Q: What does BEEF-vdW on rescaled rev-vdW-DF2 geometries give for H occupying a subsurface interstitial site under ferromagnetic Ni(100) (1.8 H atoms/nm², most stable site 2.15 to 4.3 Å deep) (remark: the same calculation in rev-vdW-DF2 missed its lab check on pure metals)?
A: The energy relative to the adsorbed state H* is 0.56 eV.

Q: What does BEEF-vdW on rescaled rev-vdW-DF2 geometries give for subsurface interstitial H under the Rh(100) surface (the most weakly bound atom of an adsorbed layer of 15.5 H atoms/nm² (9 per cell), with the others left on the surface, most stable site up to 2.15 Å deep) (remark: the same calculation in rev-vdW-DF2 missed its lab check on pure metals)?
A: The energy relative to the adsorbed state H* is 0.53 eV.

Q: What does rev-vdW-DF2 give for subsurface H interstitial in Mo(111) (the most weakly bound atom of an adsorbed layer of 15.5 H atoms/nm² (8 per cell), with the others left on the surface, most stable site 2.15 to 4.3 Å deep) (remark: this method missed its lab check on pure metals)?
A: The energy relative to the adsorbed state H* is 0.81 eV.

Q: What does BEEF-vdW on rescaled rev-vdW-DF2 geometries give for subsurface interstitial H under the Ru(10-11) surface (the most weakly bound atom of an adsorbed layer of 10.6 H atoms/nm² (7 per cell), with the others left on the surface, most stable site 2.15 to 4.3 Å deep) (remark: the same calculation in rev-vdW-DF2 missed its lab check on pure metals)?
A: The energy relative to the adsorbed state H* is 0.87 eV.

Task: estimate the rev-vdW-DF2 result for subsurface interstitial H under the Al-terminated NiAl(100) surface (the most weakly bound atom of an adsorbed layer of 10.6 H atoms/nm² (7 per cell), with the others left on the surface, most stable site 2.15 to 4.3 Å deep) (remark: this method missed its lab check on pure metals).
Answer: energy relative to the adsorbed state H* 0.87 eV

Q: What does r²SCAN+rVV10 on rescaled rev-vdW-DF2 geometries give for Si-terminated C49-TiSi₂(021) with subsurface interstitial H (axes a < c < b, the most weakly bound atom of an adsorbed layer of 9.8 H atoms/nm² (8 per cell), with the others left on the surface, most stable site up to 2.37 Å deep) (remark: the same calculation in rev-vdW-DF2 missed its lab check on pure metals; the real surface would probably be partly covered by its own adatoms; metastable, as a structure with another adatom moved lies lower)?
A: The energy relative to the adsorbed state H* is 1.07 eV.